With GGA-PBEsol, we obtain for a neutral antimony-on-platinum antisite defect (SbPt) in cubic MnPtSb (F-43m, no. 216) (24 atoms/cell) a mean radial displacement of the defect's first coordination shell (positive outward) of 0.190 angstrom and a displacement d_max of the most displaced host atom of 0.253 angstrom. Calculations on a neutral lutetium-on-yttrium antisite defect (LuY) (site 3 of 3) in monoclinic La2Y3LuO9 (Cm, no. 8) (30 atoms/cell) with GGA-PBE yield a mean radial displacement of the defect's first coordination shell (positive outward) of -0.025 angstrom and a displacement d_max of the most displaced host atom of 0.054 angstrom. Calculations on a neutral vacant nitrogen site (VN) (next to 6 Sc) in cubic Sc3InN4 (Pm-3m, no. 221) (32 atoms/cell) with LDA yield a mean radial displacement of the defect's first coordination shell (positive outward) of 0.081 angstrom and a displacement d_max of the most displaced host atom of 0.081 angstrom. Calculations on a neutral vacant oxygen site (VO) (site 7 of 8) in triclinic Hf3ZrO8 (P1, no. 1) (24 atoms/cell) with GGA-PBE yield a mean radial displacement of the defect's first coordination shell (positive outward) of 0.001 angstrom and a displacement d_max of the most displaced host atom of 0.072 angstrom. With r²SCAN, we obtain for a neutral vacant aluminum site (VAl) (site 1 of 5) in monoclinic InAl5N6 (Cm, no. 8) (36 atoms/cell) a mean radial displacement of the defect's first coordination shell (positive outward) of 0.281 angstrom and a displacement d_max of the most displaced host atom of 0.310 angstrom. Calculations on a neutral tantalum-on-zirconium antisite defect (TaZr) in tetragonal ZrTaC2 (P4/mmm, no. 123) (32 atoms/cell) with GGA-PBEsol yield a mean radial displacement of the defect's first coordination shell (positive outward) of -0.044 angstrom and a displacement d_max of the most displaced host atom of 0.046 angstrom. With r²SCAN, we obtain for a neutral vacant carbon site (VC) (site 3 of 3) in trigonal SnSi5C6 (P31m, no. 157) (36 atoms/cell) a mean radial displacement of the defect's first coordination shell (positive outward) of -0.031 angstrom and a displacement d_max of the most displaced host atom of 0.484 angstrom. With GGA-PBE, we obtain for a neutral vacant oxygen site (VO) (site 4 of 4) in orthorhombic ScNbO4 (Pmc2_1, no. 26) (24 atoms/cell) a mean radial displacement of the defect's first coordination shell (positive outward) of 0.016 angstrom and a displacement d_max of the most displaced host atom of 0.145 angstrom. With GGA-PBE, we obtain for a neutral Sn-on-Mn antisite in AuMnSn (F-43m) (24-atom cell) a mean radial displacement of the defect's first coordination shell (positive outward) of 0.049 angstrom and a displacement d_max of the most displaced host atom of 0.073 angstrom. Calculations on a neutral vacant germanium site (VGe) in monoclinic SnGeSiN4 (P2_1/m, no. 11) (28 atoms/cell) with LDA yield a mean radial displacement of the defect's first coordination shell (positive outward) of 0.047 angstrom and a displacement d_max of the most displaced host atom of 0.278 angstrom. With GGA-PBE, we obtain for a neutral Nb-on-Ta antisite (site 1 of 2) in VTa2NbO8 (Cmm2) (24-atom cell) a mean radial displacement of the defect's first coordination shell (positive outward) of 0.009 angstrom and a displacement d_max of the most displaced host atom of 0.072 angstrom. Calculations on a neutral vacant sulfur site (VS) (site 1 of 3) in trigonal Mo4S3Se4Te (P3m1, no. 156) (36 atoms/cell) with rev-vdW-DF2 yield a mean radial displacement of the defect's first coordination shell (positive outward) of 0.032 angstrom and a displacement d_max of the most displaced host atom of 0.142 angstrom. Calculations on a neutral vacant indium site (VIn) (next to 1 P and 3 Sb) in orthorhombic In4PSb3 (Pmm2, no. 25) (32 atoms/cell) with r²SCAN yield a mean radial displacement of the defect's first coordination shell (positive outward) of -0.368 angstrom and a displacement d_max of the most displaced host atom of 0.488 angstrom. Calculations on a neutral vacant aluminum site (VAl) in B3 AlP (32 atoms/cell) with GGA-PBEsol yield a mean radial displacement of the defect's first coordination shell (positive outward) of -0.098 angstrom and a displacement d_max of the most displaced host atom of 0.098 angstrom. Calculations on a neutral Ge vacancy in Si4C3Ge (P-43m) (64-atom cell) with GGA-PBE yield a mean radial displacement of the defect's first coordination shell (positive outward) of -0.084 angstrom and a displacement d_max of the most displaced host atom of 0.084 angstrom. With GGA-PBEsol, we obtain for a neutral vacant indium site (VIn) (site 1 of 6) in trigonal In6As5Sb (P3m1, no. 156) (36 atoms/cell) a mean radial displacement of the defect's first coordination shell (positive outward) of -0.351 angstrom and a displacement d_max of the most displaced host atom of 0.474 angstrom. With r²SCAN, we obtain for a neutral Hf vacancy in HfTiO4 (Pmc21) (24-atom cell) a mean radial displacement of the defect's first coordination shell (positive outward) of -0.315 angstrom and a displacement d_max of the most displaced host atom of 2.685 angstrom. Calculations on a neutral vacant selenium site (VSe) in trigonal GeSSe (P-3m1, no. 164) (54 atoms/cell) with r2SCAN+D3(BJ) yield a mean radial displacement of the defect's first coordination shell (positive outward) of 0.232 angstrom and a displacement d_max of the most displaced host atom of 0.232 angstrom. Calculations on a neutral titanium-on-molybdenum antisite defect (TiMo) (site 1 of 2) in trigonal TiNb2Mo2N5 (P3m1, no. 156) (40 atoms/cell) with GGA-PBE yield a mean radial displacement of the defect's first coordination shell (positive outward) of -0.006 angstrom and a displacement d_max of the most displaced host atom of 0.017 angstrom. Calculations on a neutral vacant sulfur site (VS) in trigonal TaWSSe3 (P3m1, no. 156) (24 atoms/cell) with PBE+D3(BJ) yield a mean radial displacement of the defect's first coordination shell (positive outward) of -0.087 angstrom and a displacement d_max of the most displaced host atom of 0.110 angstrom. With GGA-PBE, we obtain for a neutral Ni vacancy in NiSb2 (Pnnm) (24-atom cell) a mean radial displacement of the defect's first coordination shell (positive outward) of -0.045 angstrom and a displacement d_max of the most displaced host atom of 0.074 angstrom. Calculations on a neutral Pd vacancy in L12 Pd3Sn (Pm-3m) (32-atom cell) with GGA-PBE yield a mean radial displacement of the defect's first coordination shell (positive outward) of -0.035 angstrom and a displacement d_max of the most displaced host atom of 0.043 angstrom. Calculations on a neutral N vacancy (next to 2 Al and 3 Sc) in ScAlN2 (P-6m2) (48-atom cell) with LDA yield a mean radial displacement of the defect's first coordination shell (positive outward) of -0.021 angstrom and a displacement d_max of the most displaced host atom of 0.167 angstrom. With GGA-PBEsol, we obtain for a neutral vacant aluminum site (VAl) (site 2 of 6) in trigonal Ru3CoAl6 (P3m1, no. 156) (30 atoms/cell) a mean radial displacement of the defect's first coordination shell (positive outward) of -0.047 angstrom and a displacement d_max of the most displaced host atom of 0.209 angstrom. Calculations on a neutral P-on-Ga antisite (site 5 of 5) in Ga5AlP6 (P1) (24-atom cell) with GGA-PBE yield a mean radial displacement of the defect's first coordination shell (positive outward) of 0.007 angstrom and a displacement d_max of the most displaced host atom of 0.078 angstrom. Calculations on a neutral vacant cobalt site (Va_{Co}) in A15 V3Co (32 atoms/cell) with GGA-PBEsol yield a mean radial displacement of the defect's first coordination shell (positive outward) of 0.012 angstrom and a displacement d_max of the most displaced host atom of 0.015 angstrom. With PBE+D3(BJ), we obtain for a neutral vacant indium site (VIn) (site 2 of 2) in trigonal InGa2Se3 (P3m1, no. 156) (36 atoms/cell) a mean radial displacement of the defect's first coordination shell (positive outward) of -0.666 angstrom and a displacement d_max of the most displaced host atom of 1.289 angstrom. Calculations on a neutral aluminum-on-phosphorus antisite defect (AlP) (next to 4 Al) in trigonal InAlP2 (P3m1, no. 156) (32 atoms/cell) with GGA-PBE yield a mean radial displacement of the defect's first coordination shell (positive outward) of 0.157 angstrom and a displacement d_max of the most displaced host atom of 0.164 angstrom. Calculations on a neutral cadmium-on-zinc antisite defect (CdZn) in trigonal CdHgZnTe3 (P3m1, no. 156) ((0001) biaxial strain ε = -2.4% (indexed on the ordered crystal's axes), 24 atoms per cell) with GGA-PBEsol yield a mean radial displacement of the defect's first coordination shell (positive outward) of 0.129 angstrom and a displacement d_max of the most displaced host atom of 0.164 angstrom. Calculations on a neutral aluminum-on-sulfur antisite defect (AlS) (next to 3 Al and 1 Li) in trigonal LiAlS2 (P3m1, no. 156) (36 atoms/cell) with GGA-PBE yield a mean radial displacement of the defect's first coordination shell (positive outward) of 0.277 angstrom and a displacement d_max of the most displaced host atom of 0.758 angstrom. Calculations on a neutral vacant silicon site (VSi) in tetragonal ZrRuNiSi2 (I-4m2, no. 119) (25 atoms/cell) with GGA-PBE yield a mean radial displacement of the defect's first coordination shell (positive outward) of -0.199 angstrom and a displacement d_max of the most displaced host atom of 0.348 angstrom. Calculations on a neutral vacant nitrogen site (VN) in hexagonal HfMoN2 (P-6m2, no. 187) (36 atoms/cell) with GGA-PBE yield a mean radial displacement of the defect's first coordination shell (positive outward) of -0.003 angstrom and a displacement d_max of the most displaced host atom of 0.150 angstrom.